DFT results

| Crystal | Case | Method | Remark | Result |
|---|---|---|---|---|
| amorphous AlN | reaction Al-N + H2S → Al-SH + H-N of one molecule with one Al-N bond, at the bond with the lowest transition state found | r2SCAN+rVV10 | barely checked against measurements; a learned potential made the glass; probably about 0.2 eV too low, to judge by coupled cluster on molecules; the search is unsure in glasses with a metal; the molecule may have easier ways to react; the attacked bond doesn't fully break | Ea (from the molecule's lowest state next to the bond) 0.59 eV |
| α-cristobalite SiO2(101) surface with 4.9 single silanols/nm² | etch step (*O)SiF3 + HF(g) + NH3(g) → *OH + NH3(g) + SiF4(g) (HF breaking the last Si-O back bond, with NH3 as the proton's relay), A_cell = 1.63 nm² | rev-vdW-DF2//r2SCAN+rVV10 | r2SCAN+rVV10 missed its lab check on barriers; a barrierless path may exist; a higher saddle may lie on the way; a lower path may exist; a proton is already shared or passed in the adsorbed state; the saddle covers only a later part of the step | reaction barrier measured from the adsorbed initial state 0.74 eV; largest forward energy span between any two states of the reaction profile, including desorption 1.81 eV |
| amorphous Si3N4 substrate covered with NH2 at 4.3 per nm² and NH at 4.3 per nm² | etch step (*N)3SiF + HF(g) + H2O(g) → (*N)2SiF2 + *NH + H2O(g) (HF breaking the Si-N back bond, with H2O as the proton's relay), Si center, neighbors before reaction F (1.61 Å), N (1.74 Å), N (1.74 Å) and N (1.75 Å), scission of the 1.74 Å bond, 1.16 nm² cell | r2SCAN+rVV10 | this method missed its lab check on barriers; a higher saddle may lie on the way; a lower path may exist; its edge-sharing tetrahedra may be unusually reactive; one patch of a glass that a learned potential made; one site of one small amorphous model; the surface is metastable, as it has a lower form | reaction barrier measured from the adsorbed initial state 2.23 eV |
| H-terminated Ge(100)-(2×1) (one H per dimer atom) | etch step (*Ge)2(*GeH)Ge• + CH3F(g) → (*Ge)2(*GeH)GeF + CH3(g) (the dangling bond taking F from CH3F), A_cell = 1.28 nm² | r2SCAN+rVV10 | this method missed its lab check on barriers; semilocal DFT tends to lower or remove radicals' barriers | reaction barrier measured from the adsorbed initial state 1.04 eV; transition state energy ETS referenced to the free reactants 0.82 eV; reverse activation barrier with respect to the adsorbed final state 1.06 eV; largest forward energy span between any two states of the reaction profile, including desorption 1.04 eV |
| a-Al2O3 with 7.2 F/nm² | ligand transfer F* + HI → I* + HF, which hands I to a top Al atom (originally bonded to 2 O and 2 F), 1.11 nm² slab cell | rev-vdW-DF2//r2SCAN+rVV10 | r2SCAN+rVV10 missed its lab check on barriers; a lower path may exist; one patch of a glass that a learned potential made; the barrier may be largely the molecule's release from another site; the surface is metastable, as it has a lower form | reaction barrier with respect to the adsorbed reactant 0.83 eV; apparent activation barrier relative to the separated reactants 0.31 eV; reverse barrier height referenced to the adsorbed products 0.13 eV; effective activation energy Ea,eff (largest uphill climb from any state to a later one, desorption included) 0.90 eV |
| otherwise adsorbate-free Si0.5Ge0.5(001) 2×1 surface, epitaxially strained to Si (−2.0%) | reaction PH* → P* + H* (decomposition of an adsorbed fragment; the group's H moves to a surface Si atom that is two bonds from its site) bridging the two atoms of one dimer (Si and Si), in-plane supercell area 2.36 nm² | HSE06-D3(BJ)//r2SCAN+rVV10 | r2SCAN+rVV10 missed its lab check on barriers; one random arrangement of the alloy | energy barrier 1.03 eV; reverse barrier 0.83 eV |
| hydroxylated anatase TiO2(001) with 4.7×10¹⁴ cm⁻² terminal OH groups | reaction O-H* + TiI4 → O-TiI3* + HI (first ligand exchange), in-plane supercell area 1.28 nm² | HSE06-D3(BJ)//r2SCAN+rVV10 | r2SCAN+rVV10 missed its lab check on barriers; a lower path may exist; the saddle may be that of another motion | activation energy from an intermediate 1.26 eV; relative energy of the transition state (zero = separated reactants) -0.73 eV; reverse barrier from an intermediate 1.46 eV; maximum uphill energy along the full pathway through desorption, from any state to any later one 1.71 eV |
| 4H-SiC(0001) with a monolayer of H (one on each outermost Si atom) | etch step (*C)SiF3 + HF(g) + H2O(g) → *CH + H2O(g) + SiF4(g) (HF breaking the last Si-C back bond, with H2O as the proton's relay; once the site has reacted with 2 HF), A_cell = 0.98 nm² | HSE06-D3(BJ)//r2SCAN+rVV10 | r2SCAN+rVV10 missed its lab check on barriers; a barrierless path may exist; a higher saddle may lie on the way; a lower path may exist; on the hexagonally stacked one of this polytype's two terraces; the saddle covers only a later part of the step | reaction barrier measured from the adsorbed initial state 1.49 eV; transition state energy ETS referenced to the free reactants 0.78 eV |
| (10-10) face of GaN with all outermost Ga singly NH2-terminated and all outermost N singly H-terminated | reaction N-GaMe2* + N → N-GaMe(CH2)* + NH (hydrogen abstraction by a radical; following N-H* + GaMe3 → N-GaMe2* + CH4; the grafted Ga is bonded to one N and one NH2 of the surface), A_cell = 0.99 nm² | r2SCAN+rVV10 | not checked against measurements | ΔE‡ relative to the adsorbed reactants 0.71 eV; transition state energy ETS referenced to the non-interacting reactants 0.63 eV; reverse activation barrier Ea,r with respect to the adsorbed products 0.12 eV; maximum rise in energy from any state to a later one on the full reaction and desorption profile 0.83 eV |
| H-terminated Si(100)-(2×1) (one H per dimer atom) | etch step (*Si)2(*SiH)SiF + HF(g) + H2O(g) → (*Si)2SiF2 + *SiH2 + H2O(g) (HF breaking the Si-Si dimer bond, with H2O as the proton's relay; biaxially strained by +2%), A_cell = 1.23 nm² | RPBE//r2SCAN+rVV10 | r2SCAN+rVV10 missed its lab check on barriers; a higher saddle may lie on the way; the saddle covers only part of the step | reaction barrier measured from the adsorbed initial state 1.39 eV |
| H-covered diamond (110) surface | reaction Cl(g) + H* → HCl(g) (abstraction by a radical) at a surface C atom, in-plane supercell area 1.07 nm² | rev-vdW-DF2//r2SCAN+rVV10 | r2SCAN+rVV10 missed its lab check on barriers; no saddle was found; the surface has already gained unpaired spins | activation energy with respect to the adsorbed reactant 1.02 eV |